DFT results

GGA-PBEsol gives a (11-20)-oriented surface of Co3Ge2 (P-6m2, no. 187) (7.7 Å thick) a density of states within about 0.2 eV of the Fermi level of 1.100 states/eV per atom, a spin polarisation near the Fermi level of -38.36 % and a largest spin moment on one atom of 0.963 μB.
GGA-PBEsol gives the (11-20) surface of WC-type NbN (P-6m2) (13.2 Å film) a density of states within about 0.2 eV of the Fermi level of 0.389 states/eV per atom.
GGA-PBEsol gives a (100)-oriented surface of MgGaN (P4/nmm, no. 129) (6.3 Å thick) a density of states within about 0.2 eV of the Fermi level of 0.177 states/eV per atom.
GGA-PBEsol gives a thin film exposing the (010) face of WGeSi (thickness ≈ 8 Å, indexed as {001} in the underlying tetragonal cell) a density of states within about 0.2 eV of the Fermi level of 0.631 states/eV per atom.